Relaxed structures from a DFT study of interstitial Cu at the perfect basal screw dislocation in GaN (P63mc)

They can include metastable forms and reference structures, such as a clean host or a free molecule. Learned potentials proposed many of the starting structures, and made any amorphous part.

The defect in the dipole's cell (CuGa288N288, charge -1), relaxed in r2SCAN:
577
Lattice="16.6421 -15.5336 1.5917 16.5744 15.5336 -1.592 0 0 12.7345" pbc="T T T"
N 23.262 7.469 -0.721
Ga 10.368 8.074 -0.607
N 21.398 4.926 -0.461
N 12.209 7.441 -0.462
Ga 21.426 8.103 -0.544
N 21.435 10.055 -0.506
Ga 12.214 10.669 -0.456
Ga 12.217 5.494 -0.417
Ga 17.727 5.517 -0.356
N 17.734 7.467 -0.423
Ga 15.894 8.094 -0.401
N 15.902 10.043 -0.388
Ga 17.738 10.684 -0.395
N 15.892 4.867 -0.333
N 17.74 12.634 -0.313
Ga 15.902 13.268 -0.274
N 12.2 2.258 -0.197
N 17.699 2.279 -0.193
Ga 15.874 2.917 -0.178
Ga 17.698 0.327 0.042
Ga 22.937 0.5 0.03
N 15.88 -0.322 0.098
Ga 12.236 0.313 0.164
N 3.867 2.274 0.219
Ga 29.742 2.916 0.22
Ga 15.919 -2.27 0.274
N 12.245 -2.919 0.374
Ga 21.421 -2.266 0.379
N 10.427 -0.327 0.367
N 25.972 2.259 0.369
Ga 10.413 -2.271 0.521
N 10.406 -5.491 0.641
Ga 7.609 2.9 0.568
N 7.612 4.847 0.623
Ga 26.046 5.504 0.609
Ga 23.304 -4.824 0.702
N 23.279 -2.86 0.732
Ga 6.702 -4.848 0.925
Ga 24.167 2.947 0.872
N 24.213 4.9 0.9
Ga 24.198 8.083 0.861
N 27.023 -5.515 0.975
N 6.692 -2.892 0.958
Ga 9.442 5.482 0.972
N 9.432 7.431 0.971
Ga 27.031 -2.26 1.144
Ga 20.483 5.543 1.141
N 20.494 7.487 1.065
Ga 13.136 8.082 1.137
N 13.145 10.028 1.137
Ga 20.505 10.68 1.107
N 28.87 -2.92 1.249
Ga 4.857 -2.272 1.175
N 9.391 2.242 1.239
N 13.144 4.853 1.195
N 18.648 4.886 1.238
N 14.976 7.451 1.192
Ga 18.655 8.105 1.164
N 18.662 10.053 1.188
Ga 14.978 10.676 1.208
N 27.086 -0.316 1.31
Ga 6.648 0.348 1.32
N 20.449 2.298 1.285
Ga 14.978 5.502 1.252
N 14.987 12.624 1.304
Ga 18.662 13.268 1.288
N 4.844 -0.321 1.399
N 14.962 2.27 1.435
Ga 13.131 2.907 1.385
Ga 18.627 2.932 1.373
N 32.553 -0.317 1.488
Ga 1.16 0.33 1.499
Ga 28.884 0.325 1.462
Ga 20.406 0.331 1.568
N 15.008 -13.259 1.746
N 18.597 -0.319 1.655
Ga 14.99 0.32 1.686
Ga 18.686 -12.611 1.767
N 13.167 -0.325 1.772
N 28.81 2.273 1.802
Ga 4.798 2.925 1.85
N 18.701 -10.662 1.921
Ga 15.014 -10.03 1.929
N 15.005 -2.91 1.888
Ga 13.169 -2.274 1.94
Ga 18.681 -2.264 1.878
N 13.18 -10.67 1.993
Ga 20.536 -10.021 2.007
N 15.009 -8.08 1.993
Ga 18.696 -7.437 2.01
N 18.695 -5.49 1.991
Ga 15.009 -4.859 1.983
N 20.517 -2.905 1.994
Ga 9.445 0.314 1.951
N 6.592 2.239 2.033
Ga 26.961 2.909 1.954
N 20.534 -8.075 2.102
Ga 13.168 -7.449 2.057
N 13.171 -5.5 2.065
Ga 20.536 -4.849 2.071
N 9.467 -8.075 2.22
Ga 9.472 -4.859 2.247
N 9.463 -2.907 2.154
N 26.985 4.858 2.165
Ga 6.664 5.487 2.205
Ga 24.237 -7.448 2.325
N 24.25 -5.494 2.312
Ga 23.015 0.571 2.316
Ga 24.309 -2.324 2.376
N 7.634 -5.491 2.494
Ga 7.641 -2.259 2.54
N 24.595 -0.453 2.458
Ga 23.28 5.467 2.541
N 23.27 7.44 2.472
Ga 26.107 -4.892 2.57
N 23.223 2.479 2.594
N 10.386 4.843 2.603
Ga 10.374 8.054 2.581
Ga 21.436 8.09 2.646
N 26.138 -2.968 2.697
N 21.408 4.925 2.726
N 12.216 7.433 2.722
N 21.437 10.046 2.68
Ga 12.223 10.658 2.73
N 3.925 -2.9 2.767
N 7.69 -0.315 2.758
Ga 10.375 2.9 2.828
Ga 21.382 2.983 2.835
Ga 12.221 5.488 2.767
Ga 17.737 5.511 2.833
N 17.737 7.462 2.763
Ga 15.897 8.091 2.784
N 15.902 10.04 2.797
Ga 17.739 10.683 2.791
Ga 29.789 -2.271 2.868
N 15.9 4.865 2.854
N 17.741 12.633 2.873
Ga 15.902 13.266 2.913
N 29.813 -0.321 3.046
Ga 3.907 0.339 3.04
Ga 26.246 0.322 3.002
N 12.2 2.257 2.986
N 17.724 2.281 2.999
Ga 15.892 2.915 3.009
N 2.087 -0.316 3.065
Ga 31.63 0.325 3.099
N 21.404 -0.302 3.179
N 17.764 -13.258 3.336
Ga 15.931 -12.616 3.349
N 15.92 -0.316 3.293
Ga 12.236 0.313 3.348
Ga 17.754 0.332 3.253
N 3.865 2.273 3.401
Ga 29.745 2.913 3.4
N 15.941 -10.667 3.507
Ga 17.776 -10.023 3.517
N 17.767 -2.899 3.488
Ga 15.931 -2.266 3.462
N 21.465 -10.66 3.6
Ga 12.245 -10.037 3.605
N 17.773 -8.075 3.596
Ga 15.934 -7.441 3.583
N 15.936 -5.492 3.577
Ga 17.775 -4.848 3.573
N 12.244 -2.92 3.558
Ga 21.498 -2.236 3.564
N 10.427 -0.328 3.55
N 26.059 2.252 3.575
N 12.24 -8.084 3.656
Ga 21.464 -7.446 3.71
N 21.469 -5.5 3.681
Ga 12.244 -4.868 3.662
Ga 10.412 -2.272 3.704
Ga 10.398 -7.452 3.803
N 10.405 -5.498 3.826
Ga 7.608 2.899 3.751
N 7.611 4.846 3.807
Ga 26.047 5.477 3.806
N 23.303 -8.096 3.894
Ga 23.31 -4.872 3.896
N 23.31 -2.931 3.944
Ga 24.204 8.08 4.042
Ga 6.702 -4.85 4.109
N 6.691 -2.894 4.141
N 24.227 4.83 4.127
N 27.037 -5.543 4.168
Cu 24.197 -0.271 4.234
Ga 24.22 2.824 4.154
Ga 9.443 5.476 4.159
N 9.436 7.424 4.161
Ga 27.05 -2.291 4.343
Ga 20.5 5.524 4.335
N 20.499 7.473 4.255
Ga 13.137 8.077 4.322
Ga 18.661 8.098 4.348
N 13.146 10.023 4.328
Ga 20.507 10.678 4.29
N 28.889 -2.933 4.439
Ga 4.856 -2.273 4.359
N 9.39 2.242 4.422
N 13.145 4.851 4.38
N 18.663 4.876 4.427
Ga 14.979 5.499 4.434
N 14.977 7.449 4.376
N 18.665 10.049 4.372
Ga 14.98 10.672 4.394
Ga 6.645 0.348 4.503
N 20.496 2.294 4.48
N 14.992 12.62 4.492
Ga 18.662 13.267 4.473
N 4.841 -0.321 4.582
N 27.153 -0.348 4.594
N 14.964 2.269 4.614
Ga 13.132 2.906 4.566
Ga 18.662 2.92 4.564
N 32.553 -0.318 4.675
Ga 1.16 0.328 4.684
Ga 28.93 0.317 4.688
Ga 20.593 0.349 4.792
N 15.011 -13.26 4.927
Ga 18.684 -12.612 4.948
N 18.725 -0.3 4.851
Ga 14.996 0.32 4.864
N 13.171 -0.326 4.952
N 28.847 2.267 4.998
Ga 4.796 2.924 5.033
N 18.699 -10.664 5.103
Ga 15.015 -10.031 5.11
N 15.006 -2.91 5.068
Ga 13.17 -2.275 5.121
Ga 18.714 -2.251 5.059
Ga 9.441 0.313 5.132
N 13.18 -10.671 5.173
Ga 20.535 -10.025 5.19
N 15.011 -8.08 5.174
Ga 13.169 -7.45 5.239
Ga 18.699 -7.435 5.192
N 13.173 -5.5 5.247
N 18.704 -5.486 5.173
Ga 15.011 -4.859 5.165
Ga 20.546 -4.842 5.25
N 20.548 -2.888 5.17
N 6.591 2.238 5.216
Ga 27.007 2.9 5.159
N 20.534 -8.081 5.285
N 9.461 -2.908 5.336
N 9.468 -8.094 5.407
Ga 9.472 -4.859 5.429
N 27.004 4.852 5.361
Ga 6.662 5.483 5.391
Ga 24.24 -7.466 5.514
N 24.255 -5.518 5.51
Ga 24.315 -2.408 5.636
N 7.635 -5.494 5.677
Ga 7.64 -2.259 5.722
Ga 23.286 5.482 5.714
N 23.271 7.444 5.654
Ga 26.116 -4.922 5.757
N 10.386 4.84 5.789
Ga 10.372 8.057 5.774
Ga 21.436 8.093 5.829
N 26.152 -3.002 5.89
N 7.687 -0.316 5.94
N 23.228 2.212 5.879
N 21.437 4.878 5.916
Ga 12.219 5.488 5.95
N 12.214 7.434 5.907
N 17.736 7.459 5.945
N 21.439 10.047 5.864
Ga 12.219 10.655 5.918
N 3.925 -2.902 5.95
N 24.565 -0.545 5.956
Ga 10.373 2.899 6.011
Ga 21.431 2.919 6.043
N 15.9 4.864 6.037
Ga 17.737 5.508 6.012
Ga 15.897 8.089 5.968
N 15.903 10.039 5.983
Ga 17.74 10.681 5.975
Ga 29.796 -2.278 6.062
N 17.742 12.63 6.058
Ga 15.904 13.265 6.101
Ga 3.907 0.338 6.224
N 12.198 2.256 6.166
N 17.722 2.277 6.171
Ga 15.891 2.913 6.186
N 2.086 -0.317 6.25
N 29.836 -0.331 6.267
Ga 26.215 0.295 6.253
Ga 31.644 0.323 6.298
Ga 17.77 0.328 6.409
N 17.766 -13.259 6.519
Ga 15.933 -12.617 6.533
N 15.932 -0.317 6.464
N 21.469 -0.324 6.503
Ga 12.231 0.312 6.525
Ga 15.934 -2.267 6.639
N 3.865 2.273 6.586
Ga 29.763 2.914 6.596
N 15.941 -10.667 6.689
Ga 17.776 -10.025 6.699
N 12.241 -2.922 6.737
N 17.772 -2.9 6.657
N 10.423 -0.328 6.73
N 21.463 -10.662 6.785
Ga 12.256 -10.036 6.791
N 12.244 -8.084 6.839
N 17.774 -8.076 6.776
Ga 15.935 -7.442 6.765
N 15.937 -5.493 6.758
Ga 12.244 -4.869 6.843
Ga 17.777 -4.849 6.752
Ga 21.481 -2.277 6.777
Ga 23.245 0.376 6.805
N 26.06 2.249 6.767
Ga 21.461 -7.451 6.893
N 21.461 -5.506 6.866
Ga 10.411 -2.272 6.885
Ga 7.608 2.898 6.936
Ga 10.401 -7.454 6.983
N 10.405 -5.5 7.007
N 7.611 4.845 6.992
Ga 26.063 5.491 6.986
N 23.301 -8.101 7.083
Ga 23.304 -4.898 7.093
N 23.277 -2.968 7.145
Ga 24.206 8.089 7.222
Ga 6.703 -4.849 7.29
N 6.692 -2.893 7.324
Ga 24.248 2.908 7.328
N 24.229 4.858 7.302
Ga 9.443 5.477 7.345
N 9.434 7.423 7.348
N 27.03 -5.537 7.372
N 20.499 7.464 7.431
Ga 4.857 -2.272 7.541
Ga 27.046 -2.292 7.53
Ga 20.5 5.512 7.505
Ga 13.134 8.081 7.508
Ga 18.661 8.096 7.528
N 13.143 10.027 7.516
Ga 20.506 10.681 7.471
N 28.881 -2.935 7.629
N 9.391 2.241 7.606
N 13.14 4.854 7.563
N 18.658 4.876 7.608
Ga 14.974 5.501 7.615
N 14.974 7.45 7.558
N 18.667 10.046 7.554
Ga 14.977 10.674 7.579
Ga 6.646 0.348 7.686
N 20.461 2.277 7.667
Ga 13.126 2.908 7.747
Ga 18.64 2.924 7.742
N 14.984 12.622 7.677
Ga 18.665 13.268 7.656
N 27.136 -0.355 7.801
N 4.842 -0.321 7.765
N 14.955 2.268 7.788
N 32.559 -0.32 7.872
Ga 1.164 0.329 7.873
Ga 28.911 0.317 7.885
N 18.668 -0.315 8.038
Ga 14.981 0.319 8.028
Ga 20.491 0.339 8.021
N 15.025 -13.261 8.118
Ga 18.684 -12.613 8.133
N 13.16 -0.327 8.126
N 15.002 -2.914 8.243
Ga 18.687 -2.267 8.247
N 28.844 2.268 8.184
Ga 4.797 2.925 8.217
N 18.698 -10.664 8.286
Ga 15.021 -10.03 8.295
Ga 15.009 -4.861 8.345
Ga 13.167 -2.276 8.3
Ga 9.442 0.313 8.315
N 13.189 -10.67 8.362
Ga 20.535 -10.025 8.375
N 15.012 -8.08 8.357
Ga 13.171 -7.449 8.423
Ga 18.696 -7.44 8.376
N 13.172 -5.5 8.43
N 18.696 -5.493 8.356
Ga 20.537 -4.853 8.438
N 20.519 -2.903 8.363
N 6.591 2.238 8.401
Ga 27.009 2.907 8.35
N 20.532 -8.081 8.471
N 9.463 -2.906 8.519
N 27.005 4.859 8.544
N 9.469 -8.087 8.591
Ga 9.474 -4.857 8.611
N 24.335 -0.33 8.619
Ga 6.663 5.484 8.576
Ga 24.24 -7.465 8.703
N 24.25 -5.52 8.698
Ga 24.256 -2.252 8.72
N 23.266 7.462 8.831
N 7.637 -5.489 8.859
Ga 26.085 -4.874 8.939
Ga 7.641 -2.258 8.905
Ga 23.268 5.509 8.89
N 23.186 2.248 9.008
N 10.385 4.841 8.973
Ga 10.365 8.078 8.953
Ga 21.429 8.1 9.007
N 21.437 10.052 9.045
N 3.926 -2.9 9.133
N 26.079 -2.933 9.064
N 7.688 -0.316 9.123
N 21.423 4.889 9.097
Ga 12.215 5.494 9.134
N 12.206 7.443 9.091
N 17.733 7.463 9.126
Ga 15.894 8.092 9.15
Ga 12.207 10.668 9.1
Ga 29.787 -2.274 9.248
Ga 10.373 2.9 9.197
Ga 21.391 2.934 9.219
N 15.891 4.868 9.218
Ga 17.727 5.513 9.19
N 15.903 10.041 9.165
Ga 17.74 10.682 9.156
N 17.743 12.631 9.24
Ga 26.053 0.306 9.343
N 17.693 2.279 9.346
Ga 15.905 13.266 9.281
N 2.092 -0.316 9.436
Ga 3.911 0.339 9.408
N 12.199 2.257 9.35
Ga 15.869 2.919 9.365
N 29.819 -0.329 9.457
Ga 31.631 0.323 9.486
N 15.878 -0.324 9.636
Ga 17.692 0.33 9.575
N 17.769 -13.258 9.707
Ga 15.937 -12.617 9.723
N 21.412 -0.316 9.667
Ga 12.232 0.312 9.708
N 17.749 -2.914 9.838
Ga 15.917 -2.272 9.82
N 3.867 2.274 9.771
Ga 29.755 2.913 9.784
N 15.942 -10.668 9.876
Ga 17.777 -10.026 9.884
Ga 15.932 -7.445 9.95
N 15.928 -5.497 9.942
Ga 17.767 -4.859 9.935
N 12.243 -2.92 9.921
N 10.424 -0.327 9.914
Ga 23.208 0.382 9.889
N 26.006 2.265 9.923
N 21.464 -10.661 9.969
Ga 12.26 -10.033 9.975
N 12.245 -8.081 10.023
N 17.771 -8.079 9.96
N 21.471 -5.502 10.045
Ga 12.246 -4.867 10.026
Ga 21.451 -2.271 9.963
Ga 21.467 -7.447 10.076
Ga 10.412 -2.271 10.069
Ga 7.61 2.899 10.12
Ga 10.404 -7.446 10.167
N 10.406 -5.494 10.19
N 7.612 4.846 10.176
Ga 26.059 5.506 10.164
N 23.301 -8.101 10.269
Ga 23.305 -4.845 10.256
N 23.28 -2.898 10.277
Ga 24.203 8.093 10.406
N 27.014 -5.508 10.545
Ga 6.703 -4.846 10.474
N 6.693 -2.891 10.508
Ga 24.202 2.962 10.458
N 24.222 4.904 10.46
Ga 9.441 5.484 10.525
N 9.428 7.433 10.525
N 20.493 7.479 10.61
Ga 4.858 -2.271 10.725
Ga 27.012 -2.263 10.7
N 13.139 4.855 10.746
Ga 20.481 5.533 10.681
N 14.973 7.453 10.742
Ga 13.133 8.086 10.688
Ga 18.654 8.102 10.711
N 13.142 10.032 10.691
N 18.664 10.051 10.738
Ga 20.505 10.684 10.655
N 28.852 -2.919 10.808
N 9.392 2.241 10.791
N 20.413 2.287 10.831
N 18.643 4.885 10.786
Ga 14.973 5.504 10.8
Ga 14.977 10.676 10.759
Ga 18.664 13.269 10.839
N 4.845 -0.32 10.95
N 27.028 -0.322 10.919
Ga 6.648 0.348 10.871
Ga 13.125 2.909 10.933
Ga 18.603 2.934 10.917
N 14.983 12.624 10.855
N 32.563 -0.319 11.049
Ga 28.841 0.316 11.045
N 14.954 2.269 10.978
Ga 1.165 0.331 11.054
Ga 20.355 0.338 11.128
N 18.557 -0.328 11.182
Ga 14.974 0.319 11.221
N 15.018 -13.261 11.304
Ga 18.687 -12.61 11.318
N 13.155 -0.327 11.315
N 15 -2.913 11.432
Ga 18.669 -2.272 11.422
N 28.809 2.268 11.36
Ga 4.799 2.926 11.401
N 13.186 -10.671 11.548
N 18.701 -10.661 11.472
Ga 15.018 -10.031 11.481
N 15.01 -8.081 11.543
N 18.686 -5.501 11.54
Ga 15.008 -4.861 11.532
N 20.495 -2.939 11.526
Ga 13.165 -2.275 11.487
Ga 9.446 0.313 11.501
Ga 26.967 2.901 11.517
Ga 20.537 -10.02 11.56
Ga 13.169 -7.448 11.609
Ga 18.692 -7.445 11.561
N 13.17 -5.499 11.615
Ga 20.528 -4.871 11.614
N 6.592 2.239 11.585
N 20.534 -8.074 11.656
N 9.464 -2.904 11.703
N 24.259 -0.292 11.662
N 26.991 4.855 11.722
N 9.47 -8.074 11.772
Ga 9.474 -4.855 11.795
Ga 6.664 5.489 11.757
Ga 24.235 -7.444 11.882
N 24.24 -5.491 11.871
Ga 24.225 -2.22 11.887
N 7.636 -5.485 12.043
Ga 26.076 -4.85 12.121
Ga 7.642 -2.258 12.09
N 23.153 2.392 12.063
Ga 23.258 5.513 12.069
N 26.059 -2.901 12.248
N 10.385 4.844 12.154
N 3.926 -2.898 12.316
N 7.691 -0.315 12.308
Ga 29.785 -2.269 12.419
Ga 10.375 2.901 12.381
Ga 21.347 2.983 12.365
Ga 25.986 0.321 12.515
N 2.091 -0.315 12.618
N 29.813 -0.323 12.597
Ga 3.911 0.339 12.592
N 21.179 -0.378 12.688
Ga 31.626 0.325 12.65
N 17.768 -13.257 12.89
Ga 15.935 -12.616 12.906
N 17.753 -2.909 13.03
N 15.942 -10.667 13.061
Ga 17.776 -10.025 13.07
N 17.771 -8.078 13.148
Ga 15.931 -7.443 13.135
N 15.929 -5.495 13.128
Ga 17.769 -4.856 13.121
N 21.465 -10.659 13.152
Ga 12.249 -10.036 13.158
N 12.241 -8.083 13.207
N 21.47 -5.489 13.233
Ga 12.246 -4.865 13.213
Ga 21.468 -7.438 13.262
N 23.302 -8.094 13.447
Ga 10.401 -7.442 13.352
